[rev-vdW-DF2] TiBr(ad) → Ti(ad) + Br(ad) on the Al-terminated Al3Ti(110) slab pre-dosed with 5.7 Al(CH3) per nm², A = 1.4 nm² (remark: this method missed its lab check on clean surfaces' barriers; the layer rearranges into a lower form than its reference; an adsorbed state may be short-lived; the layer has a lower arrangement that the search missed; the barrier may be too high, as the path starts above the reactants' lowest state; the saddle has no imaginary mode on a rigid slab; counts from the reactant's rearranged layer; the top may be too high, as its layer is in a higher form than the reactant's; the search may have missed a lower arrangement of the layer): reverse barrier height, E_b,rev, from products at infinite separation on the surface = 0.91 eV
[RPBE//rev-vdW-DF2] SiHCl3(ads) → SiHCl2(ads) + Cl(ads) on Me-amd-precovered (3.2 nm⁻²) Co/Si-terminated CoSi(100), 1.56 nm² cell, Me-amd: N,N'-dimethylacetamidinate (remark: the layer rearranges into a lower form than its reference; the layer has a lower arrangement that the search missed; the barrier may be too low, as DFT didn't follow the whole path): reverse barrier height, E_b,rev, from products at infinite separation on the surface = 0.07 eV